First-principles data

Task: estimate the AM05 result for Pt3NiGe2Si2 (Pm).
Answer: density of electronic states g(E) within roughly 0.2 eV on either side of the Fermi level 0.297 states/eV per atom

Q: What does DFT (PBEsol) give for Nd2Li3Ag (R-3m) (+3% uniaxial strain along [0001]) (remark: doubtful: the cells may be in different spin or electronic states, so their differences needn't come from the stated change)?
A: The density of electronic states g(E) within roughly 0.2 eV on either side of the Fermi level is 2.676 states/eV per atom, the spin polarization around the Fermi energy is 73.60 %, the maximum atom-resolved spin moment is 3.414 Bohr magnetons and the energy relative to the unstrained structure is 0.092 meV atom⁻¹.

Q: What does DFT (LDA) give for SnSi3Ge4 (R3m, No. 160) (-1.5% biaxial strain in the (0001) plane)?
A: The density of electronic states g(E) within roughly 0.2 eV on either side of the Fermi level is 0.078 states/eV per atom, the energy relative to the unstrained structure is 5.219 meV atom⁻¹ and the mean in-plane stress σ∥ (positive = tensile) is -2.468 GPa.

Task: estimate the DFT (PBEsol) result for TiSn2 (I4/mcm, No. 140).
Answer: density of electronic states g(E) within roughly 0.2 eV on either side of the Fermi level 0.786 states/eV per atom

Q: What does DFT (PBEsol) give for SnGe2 (Pnnm)?
A: The density of electronic states g(E) within roughly 0.2 eV on either side of the Fermi level is 0.504 states/eV per atom.

Task: estimate the vdW-DF-cx result for TiNi3Si3Ge (Pm, No. 6).
Answer: density of electronic states g(E) within roughly 0.2 eV on either side of the Fermi level 0.567 states/eV per atom

Q: What does r²SCAN+rVV10 give for CoNi2Ge6 (I4/mmm) (on the lattice of CoNi2Si6)?
A: The density of electronic states g(E) within roughly 0.2 eV on either side of the Fermi level is 0.194 states/eV per atom.

Task: estimate the DFT (PBEsol) result for Co3Ni4Cu3 (P3m1, No. 156) (+2% biaxial strain in the (0001) plane).
Answer: density of electronic states g(E) within roughly 0.2 eV on either side of the Fermi level 0.952 states/eV per atom, spin polarization around the Fermi energy -55.99 %, maximum atom-resolved spin moment 1.782 Bohr magnetons, energy relative to the unstrained structure 10.89 meV atom⁻¹ and mean in-plane stress σ∥ (positive = tensile) 7.827 GPa

Q: What does DFT (LDA) give for VSnSe4 (P-3m1, No. 164) (-1.2% biaxial strain in the (0001) plane) (remark: doubtful: the average over energy may be far from the value at the Fermi level itself, and can even change the other way)?
A: The density of electronic states g(E) within roughly 0.2 eV on either side of the Fermi level is 0.451 states/eV per atom.

Q: What does PW91 give for β-Nb2N (P-31m)?
A: The density of electronic states g(E) within roughly 0.2 eV on either side of the Fermi level is 0.384 states/eV per atom.

Q: What does DFT (LDA) give for Co3SeSi2S (R3m)?
A: The density of electronic states g(E) within roughly 0.2 eV on either side of the Fermi level is 0.661 states/eV per atom and the maximum atom-resolved spin moment is 0.000 Bohr magnetons.

Task: estimate the WC result for stannite Cu2ZnGeTe4 (+2.4% biaxial strain in the (001) plane) (remark: doubtful).
Answer: density of electronic states g(E) within roughly 0.2 eV on either side of the Fermi level 0.089 states/eV per atom

Q: What does rev-vdW-DF2 give for AlBNAs (P3m1, No. 156) (on the lattice of AlBNP) (remark: doubtful)?
A: The density of electronic states g(E) within roughly 0.2 eV on either side of the Fermi level is 0.217 states/eV per atom.

Q: What does DFT (PBEsol) give for a sheet of BiTaSe4 (-1% uniaxial strain in its plane, at right angles to a shortest lattice vector)?
A: The density of electronic states g(E) within roughly 0.2 eV on either side of the Fermi level is 0.323 states/eV per atom, the energy relative to the unstrained structure is 0.840 meV atom⁻¹ and the uniaxial membrane stress (negative in compression) is -0.588 N/m.

Q: What does DFT (r2SCAN) give for Pt2Ni2GeSi3 (Pm)?
A: The density of electronic states g(E) within roughly 0.2 eV on either side of the Fermi level is 0.242 states/eV per atom.

Task: estimate the DFT (r2SCAN) result for TiNbCu4 (Amm2, No. 38) (+1% biaxial strain in the (001) plane).
Answer: density of electronic states g(E) within roughly 0.2 eV on either side of the Fermi level 0.541 states/eV per atom, energy relative to the unstrained structure 1.399 meV atom⁻¹ and mean in-plane stress σ∥ (positive = tensile) 1.899 GPa

Task: estimate the DFT (PBE) result for rock-salt InSe.
Answer: density of electronic states g(E) within roughly 0.2 eV on either side of the Fermi level 0.493 states/eV per atom and average electron speed at the Fermi level 8.512 10⁵ m/s

Q: What does DFT (PBE) give for LiAuPbN2 (P-4m2) (on the lattice of LiAgPbN2)?
A: The density of electronic states g(E) within roughly 0.2 eV on either side of the Fermi level is 0.280 states/eV per atom.

Task: estimate the SCAN result for YTe (P-6m2) (+1.5% biaxial strain in the (0001) plane).
Answer: density of electronic states g(E) within roughly 0.2 eV on either side of the Fermi level 1.327 states/eV per atom, average electron speed at the Fermi level 2.764 10⁵ m/s, energy relative to the unstrained structure 4.087 meV atom⁻¹ and mean in-plane stress σ∥ (positive = tensile) 1.583 GPa

Q: What does r²SCAN+rVV10 give for fcc Ti?
A: The density of electronic states g(E) within roughly 0.2 eV on either side of the Fermi level is 1.553 states/eV per atom, the average electron speed at the Fermi level is 3.524 10⁵ m/s, the VRH shear modulus G is 39.43 GPa, the VRH Young's modulus is 106.2 GPa, the elastic stiffness coefficient c11 is 138.8 GPa and the elastic stiffness coefficient c12 is 104.2 GPa.
When Ti (α (hcp), P63/mmc) is measured, the shear modulus is 44 GPa (293 K) and the Young's modulus is 107 GPa (298 K).

Q: What does DFT (PBEsol) give for TaNb (R-3m, No. 166)?
A: The density of electronic states g(E) within roughly 0.2 eV on either side of the Fermi level is 1.383 states/eV per atom and the average electron speed at the Fermi level is 4.673 10⁵ m/s.

Task: estimate the DFT (PBE) result for ZrTiSi2 (Pmc21) (+1% uniaxial strain along [001]).
Answer: density of electronic states g(E) within roughly 0.2 eV on either side of the Fermi level 0.298 states/eV per atom

Task: estimate the SCAN result for CrWN2 (P-6m2, No. 187).
Answer: density of electronic states g(E) within roughly 0.2 eV on either side of the Fermi level 0.604 states/eV per atom, average electron speed at the Fermi level 2.529 10⁵ m/s, spin polarization around the Fermi energy 81.73 % and maximum atom-resolved spin moment 1.698 Bohr magnetons

Task: estimate the TPSS result for NbN (Fm-3m).
Answer: density of electronic states g(E) within roughly 0.2 eV on either side of the Fermi level 0.476 states/eV per atom and average electron speed at the Fermi level 8.116 10⁵ m/s

Q: What does DFT (PBEsol) give for CuAl2 (I4/mmm) (on the lattice of RuAl2)?
A: The density of electronic states g(E) within roughly 0.2 eV on either side of the Fermi level is 0.409 states/eV per atom, the average electron speed at the Fermi level is 10.04 10⁵ m/s, the elastic stiffness coefficient c11 is 83.02 GPa, the elastic stiffness coefficient c12 is 145.3 GPa, the elastic stiffness coefficient c13 is 139.1 GPa and the elastic stiffness coefficient c33 is 121.6 GPa.

Q: What does LAK give for Fe2RuPd2Ni3 (Pmm2) (+1.5% biaxial strain in the (010) plane)?
A: The density of electronic states g(E) within roughly 0.2 eV on either side of the Fermi level is 0.493 states/eV per atom, the spin polarization around the Fermi energy is -40.43 % and the maximum atom-resolved spin moment is 3.385 Bohr magnetons.

Task: estimate the DFT (r2SCAN) result for PbGe3 (P63mc).
Answer: density of electronic states g(E) within roughly 0.2 eV on either side of the Fermi level 0.135 states/eV per atom

Task: estimate the WC result for AuCu3In2 (P-6m2, No. 187).
Answer: density of electronic states g(E) within roughly 0.2 eV on either side of the Fermi level 0.211 states/eV per atom

Task: estimate the DFT (LDA) result for TiTaSi2 (Pmm2, No. 25) (on the lattice of TiMoSi2).
Answer: density of electronic states g(E) within roughly 0.2 eV on either side of the Fermi level 0.529 states/eV per atom and average electron speed at the Fermi level 4.902 10⁵ m/s

Q: What does DFT (PBEsol) give for Fe3Co3Mg2C2 (P4mm, No. 99) (+1% uniaxial strain along [110], other dimensions held)?
A: The density of electronic states g(E) within roughly 0.2 eV on either side of the Fermi level is 0.733 states/eV per atom, the spin polarization around the Fermi energy is -69.32 %, the maximum atom-resolved spin moment is 1.444 Bohr magnetons, the energy relative to the unstrained structure is 1.213 meV atom⁻¹ and the uniaxial stress (tension positive) is 3.477 GPa.

Q: What does WC give for Pd3Au3Sn2 (Amm2)?
A: The density of electronic states g(E) within roughly 0.2 eV on either side of the Fermi level is 0.456 states/eV per atom.

Task: estimate the DFT (PBEsol) result for MoW2 (P-3m1, No. 164).
Answer: density of electronic states g(E) within roughly 0.2 eV on either side of the Fermi level 0.492 states/eV per atom, average electron speed at the Fermi level 8.003 10⁵ m/s, free-carrier plasma energy averaged over all directions 7.898 eV, ħω_p,ab 7.876 eV, ħω_p,c 7.942 eV and mean ρ0 × λ over crystal directions 7.418 10⁻¹⁶ Ω m²